Calculated properties

(Zn, Sn)-codoped w-AlN with Zn on 4.17% and Sn on 4.17% of cation sites (zero pressure, one Al44Zn2Sn2N48 SQS, single-domain state) was studied in LDA (remark: not checked against measurements), where its C11 equals 380 GPa, its C12 equals 141 GPa, its C13 equals 111 GPa, its C33 equals 363 GPa and its C44 equals 108 GPa.

Within HSE06, interstitial Au in ZnInGaO4 (space group R3m) (remark: a lower state may be missing; the guest may have taken a host atom's site; spin-orbit coupling matters here, and is left out; less sure for a partly filled d or f shell; the host's gap may be too narrow; this method missed its lab check) is found to have a (3+/+) thermodynamic transition level above the valence band edge of 0.94 eV and a (3+/+) thermodynamic transition level below the conduction band edge of 2.10 eV.

A surface Ti atom (bonded to 2 H and 8 Si, and to B of the adsorbate; 0.1 Å above the adsorbate-free surface's top heavy atom) beside reacted B2H6 (rearranged) on clean C54 TiSi2(001) surface (surface concentration Γ = 0.64 nm⁻²) was studied in r2SCAN ΔSCF on r2SCAN+rVV10 geometries (remark: its lab check passed, but had no case like this; the thin slab distorts; the surface is metastable, as it has a lower form; its calibration, in a metal, may not carry over; other products may be lower), where its Ti 2p3/2 core-level binding energy relative to EF (calibrated against one experimental peak) equals 454.13 eV.

Within HSE06, an N atom (bonded to 3 Si at 1.71 to 1.72 Å; 3.0 Å into the amorphous Si4O5N2 from the interface) in a stack of Si4O5N2 on (001)-oriented Si (remark: one small model of the interface) is found to have a ground-state IAO charge of N of -1.18 e.

Within r²SCAN, a Ti interstitial defect in 4H-carborundum (total magnetization (μB): 0 for q = +4, 1 for q = +3) (remark: an unsure charge correction; one charge would lose its carrier to a band; such values missed their lab check) is found to have a reorganization energy in charge state +4, from the optimized geometry of charge state +3 of 0.39 eV, an electron–phonon coupling strength (Huang–Rhys factor) in charge state +4, from the geometry of charge state +3 of 7.1, an effective phonon energy ħΩ in charge state +4, along the +4/+3 configuration coordinate of 48 meV, a reorganization energy in charge state +3, from the optimized geometry of charge state +4 of 0.41 eV, an electron–phonon coupling strength (Huang–Rhys factor) in charge state +3, from the geometry of charge state +4 of 7.2 and an effective phonon energy ħΩ in charge state +3, along the +4/+3 configuration coordinate of 49 meV.

Within LAK on r2SCAN geometries, an O atom (bonded to 1 In and 2 Ga at 1.82 to 2.14 Å) in a-InGaO (In:Ga = 1:1) (melt-quench model no. 4, without defects) (remark: such values missed their lab check; a learned potential made the glass) is found to have a ¹⁷O quadrupolar coupling constant C_Q of 6.15 MHz.

Y,Si-codoped polar orthorhombic (Pca2_1) ZrO2 with Y on 6.25% and Si on 3.12% of the cation sites and compensating vacancies on 1.56% of the O sites (mechanically free, single Zr29Y2SiO63 SQS, monodomain, long axis as 1, polarization as 3, sign of P taken from the fluorite reference) was studied in r2SCAN+rVV10 (remark: not checked against measurements; functionals disagree widely), where its piezoelectric coefficient d33 equals -0.8 pm/V and its clamped-film piezoelectric coefficient d33,f along c equals -1.82 pm/V.

Within PBEsol, Cu self-diffusion along the coincidence interface of Cu(111) with bcc Ta(110) (surface cell ratio 14:10, misorientation 10.2°, Ta strain ε1 = 3.1%, ε2 = -2.7%) (remark: the same calculation in r2SCAN missed its lab check; an idealized interface) is found to have a total activation energy for diffusion along [-101] of 1.26 eV, a total activation energy for diffusion along [1-21] of 1.26 eV and an activation energy in the easiest direction minus the bulk value of -0.81 eV.

Within PBE0-D3(BJ), gaseous Ge(CF3)Cl3 is found to have a Ge-C bond length (central atom to ligand) of 2.008 Å, a Ge-Cl bond length (central atom to ligand) of 2.115 Å, a q_IAO of the central Ge of 0.97 e and an atoms-in-molecules (AIM) charge of the central Ge atom of 1.87 e.

Ir(hfac)(CO)2 adsorbed on Ir(211) (hfac: hexafluoroacetylacetonate) was studied in rev-vdW-DF2 (remark: some starts fell apart, so it may be short-lived), where its shortest Ir(adsorbate)–Ir(surface) bond length equals 2.71 Å, its minimum adsorbate–surface C–Ir distance equals 2.00 Å, its minimum adsorbate–surface O–Ir distance equals 1.99 Å, its longest Ir–C bond in the adsorbed species equals 2.09 Å, its longest C–O bond in the adsorbed species equals 1.35 Å and its d_max(C-C) within the adsorbate equals 1.56 Å.

CHCHCO_ads on rhodium (211) was studied in rev-vdW-DF2, where its minimum adsorbate–surface C–Rh distance equals 1.98 Å, its minimum adsorbate–surface O–Rh distance equals 2.12 Å, its intra-adsorbate C–H bond length equals 1.10 Å, its d_max(C-C) within the adsorbate equals 1.46 Å and its intra-adsorbate C–O bond length equals 1.27 Å.

Within r2SCAN + spin-orbit coupling, Zr3Rh5 (space group Cmcm, No. 63) (r2SCAN-relaxed structure, b < c < a) is found to have an areal ballistic conductance for transport normal to the (001) plane of 0.259 ×10¹⁵ S/m², an areal ballistic conductance for transport normal to the (100) plane of 0.307 ×10¹⁵ S/m², an areal ballistic conductance for transport normal to the (010) plane of 0.279 ×10¹⁵ S/m², an areal ballistic conductance for transport normal to the (110) plane of 0.293 ×10¹⁵ S/m², an areal ballistic conductance for transport normal to the (101) plane of 0.300 ×10¹⁵ S/m² and an areal ballistic conductance for transport normal to the (011) plane of 0.273 ×10¹⁵ S/m².

Within r2SCAN+rVV10, the etch step (*Si)2(*SiH)SiH + H2O(g) + H2O(g) → (*Si)(*SiH)SiH(OH) + *SiH + H2O(g) (H2O breaking the Si-Si back bond, with a second H2O as the proton's relay) on Si(100)-(2×1) surface with every surface dimer terminated by one H per atom (lateral cell area of 1.18 nm²) is found to have a ν_imag of the transition state (lower bound) of 648 1/cm.

OH adsorbed on Al-terminated Al3Ta(110) was studied in rev-vdW-DF2 (remark: this method missed its lab check), where its formation energy ΔEf with respect to gaseous H2O and H2 equals -1.46 eV.

Within HSE06 on r2SCAN geometries, an O atom (bonded to 4 Zn; 3.81 Å from the defect) at interstitial H (charge +1; as a hydroxyl; nearest metals Zn at 2.5 Å, In at 2.5 Å, Zn at 2.8 Å, In at 2.8 Å and Zn at 2.8 Å) in amorphous multicomponent oxide with In, Ga and Zn cations in a mole ratio of 1:3:6 (remark: such values missed their lab check; a learned potential made the glass) is found to have a ¹⁷O quadrupolar coupling constant C_Q of -2.33 MHz.

vapor-phase NH3 addition to MoOCl3 producing Mo(NH2)(OH)Cl3 was studied in PBE0-D3(BJ)//ωB97X-D3(BJ) (remark: not checked against measurements), where its 298 K reaction enthalpy equals -8.7 kJ/mol.

the fcc Cu(111) / 3 atomic planes of Ta-terminated rock-salt TaN(111) / hcp Ru(0001) junction (stack listed bottom to top, 13:9:12 surface unit cells, maximum strain 1.4%, twist between close-packed rows of successive crystals 14° then 30°) was studied in r²SCAN (remark: this method missed its lab check; an idealized interface), where its interfacial work of adhesion between TaN and the underlying Cu equals 4.04 J/m² and its work of adhesion per unit area of the upper Ru to the TaN equals 5.75 J/m².

Within RPBE//rev-vdW-DF2, CoSi2(110) slab with Co/Si termination and a SiH adsorbate layer (simulation cell of 1.21 nm² in the surface plane) (remark: not checked against measurements) is found to have an E_f per adsorbate at 0.8 nm⁻² (average, referenced to SiH4(g) and H2(g)) of -0.63 eV, an E_f per adsorbate at 2.5 nm⁻² (average, referenced to SiH4(g) and H2(g)) of -0.53 eV, an E_f per adsorbate at 4.9 nm⁻² (average, referenced to SiH4(g) and H2(g)) of -0.51 eV, an E_f per adsorbate at 7.4 nm⁻² (average, referenced to SiH4(g) and H2(g)) of -0.49 eV, an E_f per adsorbate at 9.9 nm⁻² (average, referenced to SiH4(g) and H2(g)) of -0.42 eV and an E_f per adsorbate at 10.7 nm⁻² (average, referenced to SiH4(g) and H2(g)) of -0.35 eV.

the entrance-channel complex of the gas-phase Al(CH3)3 + SiF(OH)(OSiH3)2 → Al(OSiF(OSiH3)2)(CH3)2 + CH4 reaction (singlet; second reactant: a molecular model of a silanol beside a fluoride; surface modeled: silica) was studied in ωB97X-D3(BJ), where its H–C distance (bond formed in the reaction) equals 2.78 Å and its Mayer bond order (MBO) of the H–C bond created during the reaction equals 0.00.

Within rev-vdW-DF2//r2SCAN+rVV10, the reaction HF(g) → HF(surface, split or whole) on initially bare wurtzite ZnO(10-10), after adsorbing 8.9 HF per nm² (1.34 nm² cell) (remark: not checked against measurements; a rebuilt layer, which a real surface needn't reach) is found to have a mean energy change of the reaction on going from zero to this coverage of -1.26 eV and a mean reaction energy between 6.0 nm⁻² and this coverage of -0.99 eV.

Within scalar-relativistic CCSD(T), an isolated pair of neutral Na and Cs atoms (lowest electronic state found, classical scattering by the repulsive part of the potential, by centre-of-mass energy) (remark: not checked against measurements; the basis may hold a barely bound electron too tightly) is found to have a diffusion cross-section Q⁽¹⁾ at E = 3000 eV of 0.529 Å².

Within r2SCAN-D4//ωB97X-D3(BJ), the reaction TiCl3(OAc)(g) + e⁻ → TiCl2(OAc)⁻(g) + Cl(g) (remark: not checked against measurements) is found to have a reaction threshold energy from thermochemistry at 0 K of 2.50 eV.

Mn on In's site in bixbyite In2O3 (space group Ia-3) (charge +1, spin 3/2, on the In site with 6 O at a mean 2.18 Å, about S6 symmetry, nucleus: O with 4 In at 2.11 to 2.23 Å, 4.02 Å from the atom with the most spin, mean of 6 alike) was studied in DD-PBE0 on HSE06 geometries, where its ¹⁷O isotropic hyperfine coupling constant equals -0.38 MHz, its oxygen-17 anisotropic hyperfine constant b, defined by A∥ = a + 2b equals -0.23 MHz, its ¹⁷O NQCC equals 1.66 MHz and its Voronoi atomic spin population ρ equals 0.000 electrons.

An O atom (neighbours In at 2.06 Å (which has 4 O), In at 2.06 Å (4 O), In at 2.39 Å (6 O); 3.32 Å from the defect) at interstitial H (charge -1; as H on metal; nearest metals Ga at 1.8 Å, In at 1.8 Å, In at 2.9 Å, Ga at 3.0 Å and Ga at 3.3 Å) in amorphous In-Ga oxide (In:Ga = 2:1) was studied in LAK ΔSCF on r2SCAN geometries (remark: not checked against measurements; a learned potential made the glass; usually not the lowest form at this charge; without the cell's charged background, about 0.2 eV higher per unit of positive charge), where its O 1s XPS binding energy shift vs. the mean over O atoms in the defect-free film equals -0.51 eV.